ZnCdGe₂As₄ [I4̄] was studied in PET-OMAD-S (machine-learned potential), where its average volume per atom equals 24 A^3/atom. Within PBEsol, Al₃InPAs₃ [Amm2] is found to have an average volume per atom of 23 A^3/atom. Within WC, CoCu [P6̄m2] is found to have an electronic density of states near the Fermi level (within about 0.4 eV) of 1.013 states/eV per atom, a spin polarization around the Fermi energy of -60.86 % and a highest spin moment of any atom of 1.508 Bohr magnetons. Within PBEsol, MnNi₂Ge₂ (001) [Cmcm] (film 14.9 angstroms in thickness) is found to have a computed energy gap of 0.0 eV.